{"formula": "monoclinic zirconium dioxide", "case": "Cl–vacancy complex (Cl_O–V_O), ground-state configuration along the migration path", "xc": "DFT-HSE06", "remark": "a rival form or path lies close; not checked against measurements", "minimum principal component of the elastic dipole tensor, charge state +3, Fermi level at the valence band maximum (positive for expansion) [eV]": 8.5, "middle principal elastic dipole moment at charge +3, Fermi level at VBM (sign convention: positive expands the crystal) [eV]": 11.9, "largest eigenvalue of the defect force-dipole tensor at charge +3, with the Fermi level at the valence band edge (positive when the defect expands the lattice) [eV]": 17.7}
{"formula": "polar orthorhombic hafnia", "sg": "Pca2₁", "case": "F–H complex (F_O–Hᵢ), ground-state configuration in each charge state", "xc": "DFT-r2SCAN", "remark": "not checked against measurements", "P_min (q = 0), lowest principal value of the elastic dipole tensor Pij (P > 0 for expansion) [eV]": -1.2, "intermediate eigenvalue of the elastic dipole tensor in charge state 0 (positive for lattice expansion) [eV]": 4.3, "largest principal value of the elastic dipole tensor in charge state 0 (positive for lattice expansion) [eV]": 8.6}
{"formula": "AlN (aluminum nitride)", "case": "Mn in an interstitial position (Mnᵢ), ground-state configuration along the migration path", "xc": "DFT-PBEsol", "remark": "the supercell may bias an open shell's anisotropy; not checked against measurements", "minimum principal component of the elastic dipole tensor, charge state +2, Fermi level at the valence band maximum (positive for expansion) [eV]": 9.1, "middle principal elastic dipole moment at charge +2, Fermi level at VBM (sign convention: positive expands the crystal) [eV]": 11.3, "largest eigenvalue of the defect force-dipole tensor at charge +2, with the Fermi level at the valence band edge (positive when the defect expands the lattice) [eV]": 28.1}
{"formula": "c-indium(III) oxide", "case": "Be atom occupying an In lattice site (Be_In), ground-state configuration in each charge state", "xc": "DFT-r2SCAN", "remark": "not checked against measurements", "minimum principal component of the elastic dipole tensor, charge state -1, Fermi level at the valence band maximum (positive for expansion) [eV]": -11.9, "middle principal elastic dipole moment at charge -1, Fermi level at VBM (sign convention: positive expands the crystal) [eV]": -6.4, "largest eigenvalue of the defect force-dipole tensor at charge -1, with the Fermi level at the valence band edge (positive when the defect expands the lattice) [eV]": -2.1}
{"formula": "Ge (germanium)", "case": "B–F complex (B_Ge–Fᵢ), ground-state configuration in each charge state", "xc": "DFT-HSE06", "remark": "the pair may not be bound", "minimum principal component of the elastic dipole tensor, charge state -2, Fermi level at the valence band maximum (positive for expansion) [eV]": -6.7, "middle principal elastic dipole moment at charge -2, Fermi level at VBM (sign convention: positive expands the crystal) [eV]": -6.3, "largest eigenvalue of the defect force-dipole tensor at charge -2, with the Fermi level at the valence band edge (positive when the defect expands the lattice) [eV]": -5.7}
{"formula": "ZnO (zinc(II) oxide)", "case": "Cu–H complex (Cu_Zn–Hᵢ), ground-state configuration in each charge state", "xc": "DD-r2SCAN", "remark": "not checked against measurements", "minimum principal component of the elastic dipole tensor, charge state +1, Fermi level at the valence band maximum (positive for expansion) [eV]": 3.8, "middle principal elastic dipole moment at charge +1, Fermi level at VBM (sign convention: positive expands the crystal) [eV]": 9.7, "largest eigenvalue of the defect force-dipole tensor at charge +1, with the Fermi level at the valence band edge (positive when the defect expands the lattice) [eV]": 9.8}
{"formula": "ordered Hf₀.₅Zr₀.₅O₂", "sg": "Pc", "case": "F–vacancy complex (F_O–V_Zr), ordered alloy, lowest-energy configuration for each charge state", "xc": "DFT-r2SCAN", "remark": "not checked against measurements", "minimum principal component of the elastic dipole tensor, charge state -3, Fermi level at the valence band maximum (positive for expansion) [eV]": 1.5, "middle principal elastic dipole moment at charge -3, Fermi level at VBM (sign convention: positive expands the crystal) [eV]": 11.3, "largest eigenvalue of the defect force-dipole tensor at charge -3, with the Fermi level at the valence band edge (positive when the defect expands the lattice) [eV]": 14.6}
{"formula": "A-lanthana", "case": "Ge–vacancy complex (Ge_La–V_La), ground-state configuration in each charge state", "xc": "DFT-r2SCAN", "remark": "not checked against measurements", "minimum principal component of the elastic dipole tensor, charge state -2, Fermi level at the valence band maximum (positive for expansion) [eV]": -7.6, "middle principal elastic dipole moment at charge -2, Fermi level at VBM (sign convention: positive expands the crystal) [eV]": -3.1, "largest eigenvalue of the defect force-dipole tensor at charge -2, with the Fermi level at the valence band edge (positive when the defect expands the lattice) [eV]": 1.1}
{"formula": "C54 TiSi2", "sg": "Fddd", "case": "As on Si's site next to a vacancy of Si, in the lowest form on its migration path", "xc": "DFT-r2SCAN", "remark": "a rival form or path lies close; not checked against measurements", "lowest eigenvalue of the elastic dipole tensor (positive for lattice expansion) [eV]": -0.8, "intermediate eigenvalue of the elastic dipole tensor (positive for lattice expansion) [eV]": 1.4, "elastic dipole tensor, max. principal value (> 0 for expansion) [eV]": 3.4}
{"formula": "Nb (niobium metal)", "case": "Al–vacancy pair (Al_Nb–V_Nb), ground-state configuration along the migration path", "xc": "DFT-r2SCAN", "remark": "a rival form or path lies close; the same calculation in PBEsol missed its lab check", "lowest eigenvalue of the elastic dipole tensor (positive for lattice expansion) [eV]": -12.7, "intermediate eigenvalue of the elastic dipole tensor (positive for lattice expansion) [eV]": -12.7, "elastic dipole tensor, max. principal value (> 0 for expansion) [eV]": -9.2}
{"formula": "AlAs (aluminum arsenide)", "case": "Al vacancy (V_Al), ground-state configuration in each charge state", "xc": "DD-r2SCAN", "remark": "the same atoms are lower as another defect; the spin is unsure; not checked against measurements", "minimum principal component of the elastic dipole tensor, charge state +1, Fermi level at the valence band maximum (positive for expansion) [eV]": 1.2, "middle principal elastic dipole moment at charge +1, Fermi level at VBM (sign convention: positive expands the crystal) [eV]": 3.0, "largest eigenvalue of the defect force-dipole tensor at charge +1, with the Fermi level at the valence band edge (positive when the defect expands the lattice) [eV]": 3.0}
{"formula": "α-quartz germania", "sg": "P3₁21", "case": "germanium–oxygen divacancy (V_Ge–V_O), ground-state configuration in each charge state", "xc": "DFT-HSE06", "remark": "the supercell may bias an open shell's anisotropy; not checked against measurements", "minimum principal component of the elastic dipole tensor, charge state +1, Fermi level at the valence band maximum (positive for expansion) [eV]": -15.1, "middle principal elastic dipole moment at charge +1, Fermi level at VBM (sign convention: positive expands the crystal) [eV]": 0.3, "largest eigenvalue of the defect force-dipole tensor at charge +1, with the Fermi level at the valence band edge (positive when the defect expands the lattice) [eV]": 4.2}
{"formula": "zinc-blende GaSb", "sg": "F-43m", "case": "interstitial O, in the lowest form on its migration path", "xc": "DFT-r2SCAN", "remark": "not checked against measurements", "P_min (q = 0), lowest principal value of the elastic dipole tensor Pij (P > 0 for expansion) [eV]": 2.2, "intermediate eigenvalue of the elastic dipole tensor in charge state 0 (positive for lattice expansion) [eV]": 2.4, "largest principal value of the elastic dipole tensor in charge state 0 (positive for lattice expansion) [eV]": 9.9}
{"formula": "Si (silicon)", "case": "N–H complex (N_Si–Hᵢ), ground-state configuration in each charge state", "xc": "DFT-r2SCAN", "P_min (q = 0), lowest principal value of the elastic dipole tensor Pij (P > 0 for expansion) [eV]": -16.1, "intermediate eigenvalue of the elastic dipole tensor in charge state 0 (positive for lattice expansion) [eV]": -16.1, "largest principal value of the elastic dipole tensor in charge state 0 (positive for lattice expansion) [eV]": 7.6}
{"formula": "4H-SiC", "sg": "P63mc", "case": "C on Si's site next to interstitial H, in its lowest form at each charge", "xc": "DD-r2SCAN", "remark": "not checked against measurements", "minimum principal component of the elastic dipole tensor, charge state +1, Fermi level at the valence band maximum (positive for expansion) [eV]": -15.9, "middle principal elastic dipole moment at charge +1, Fermi level at VBM (sign convention: positive expands the crystal) [eV]": -9.8, "largest eigenvalue of the defect force-dipole tensor at charge +1, with the Fermi level at the valence band edge (positive when the defect expands the lattice) [eV]": 10.1}
{"formula": "zinc-blende Si₀.₅Ge₀.₅", "sg": "F4̄3m", "case": "B–vacancy complex (B_Ge–V_Si), ordered alloy, lowest-energy configuration for each charge state", "xc": "DFT-HSE06", "remark": "not checked against measurements", "minimum principal component of the elastic dipole tensor, charge state +1, Fermi level at the valence band maximum (positive for expansion) [eV]": -14.8, "middle principal elastic dipole moment at charge +1, Fermi level at VBM (sign convention: positive expands the crystal) [eV]": -14.8, "largest eigenvalue of the defect force-dipole tensor at charge +1, with the Fermi level at the valence band edge (positive when the defect expands the lattice) [eV]": -0.1}